Computed values

| formula | case | theory | remark | log10 of the reverse rate constant in s⁻¹ (250 °C) |
|---|---|---|---|---|
| bare (100) face of TiN | reaction Mo(PhEt)2 → Mo(PhEt)* + PhEt* (Mo(PhEt)2 = bis(ethylbenzene)molybdenum) at a full inhibitor layer of bis(dimethylamino)dimethylsilane (bound by SiMe2(NMe2)2 → SiC4H12N* + C2H6N*; 1.1 per nm²), less one molecule per cell,, A = 1.78 nm², P = 10 Pa | transition-state theory on rev-vdW-DF2//r2SCAN+rVV10 | not checked against measurements; from a constrained structure, not a true saddle; with estimated vibrations | 3.0 |